With transition-state theory on r2SCAN+rVV10, we obtain for the reaction O-Ge(OEt)3* + NH3 → O-Ge(NH2)(OEt)2* + EtOH (co-reactant's ligand exchange; following O-H* + Ge(OEt)4 → O-Ge(OEt)3* + EtOH; the grafted Ge is bonded to one O of the surface) on α-cristobalite SiO2(101) with 4.9 single silanols per nm² (1.63 nm² cell) (remark: this method missed its lab check on barriers; a higher saddle may lie on the way; the products lie above the transition state) a lg(k/s⁻¹) for passage over the barrier from the adsorbed state at 300 °C of 5.4 and a lg(k/s⁻¹) for passage over the barrier from the adsorbed state at 400 °C of 6.2.

With transition-state theory on RPBE//r2SCAN+rVV10, we obtain for the reaction O-H* + O-ZnMe* → (O)2Zn* + CH4 (later ligand exchange; following O-H* + ZnMe2 → O-ZnMe* + CH4; the grafted Zn is bonded to one O and one OH of the surface) on hydroxylated wurtzite ZnO(0001), with 5.6 bridging OH per nm² (1.08 nm² cell) (remark: r2SCAN+rVV10 missed its lab check on barriers; may be largely strain; the polar slab has an unscreened field) a common logarithm of the barrier-crossing rate coefficient in s⁻¹ at 100 °C of -9.1, a common logarithm of the barrier-crossing rate coefficient in s⁻¹ at 200 °C of -4.7, a common logarithm of the barrier-crossing rate coefficient in s⁻¹ at 300 °C of -1.8 and a common logarithm of the barrier-crossing rate coefficient in s⁻¹ at 400 °C of 0.2.

Calculations on the reaction C (second layer) + Si (top layer) → C (top layer) + Si (second layer) (direct exchange between the top two layers; the two bonded atoms swap places directly, with no adatom or vacancy to help) on bare silicon (001) wafer surface, 2×1 reconstructed (2.36 nm² cell) with transition-state theory on rev-vdW-DF2//r2SCAN+rVV10 (remark: not checked against measurements; a bare dimer is flat rather than buckled in some state; a structure isn't fully relaxed; its electronic state is in doubt; the reference surface relaxed to a lower form; this method's largest rise lies between other states) yield a base-10 logarithm of the barrier-crossing rate constant in s⁻¹ at 400 °C of 0.3, a base-10 logarithm of the barrier-crossing rate constant in s⁻¹ at 600 °C of 3.3, a base-10 logarithm of the barrier-crossing rate constant in s⁻¹ at 800 °C of 5.2 and a base-10 logarithm of the barrier-crossing rate constant in s⁻¹ at 1000 °C of 6.5.

Calculations on the reaction PH2C(CH3)3(g) → PHC(CH3)3* + H* (dissociative adsorption; PHC(CH3)3 goes to the In atom and H to the Sb atom) at two bonded surface atoms (bare In and bare Sb) on clean InSb (110) facet (1.80 nm² cell) with transition-state theory on r2SCAN+rVV10 (remark: this method missed its lab check on barriers) yield a common logarithm of the rate constant in s⁻¹ for the adsorbed reactant to cross the barrier at 300 °C of -0.3, a common logarithm of the rate constant in s⁻¹ for the adsorbed reactant to cross the barrier at 400 °C of 1.6 and a common logarithm of the rate constant in s⁻¹ for the adsorbed reactant to cross the barrier at 500 °C of 3.1.